First-principles data

Al₅Mn₂V (I4/mmm, No. 139), (100) facet, 7.6 Å slab | GGA-PBEsol | surface formation energy 1.99 J/m^2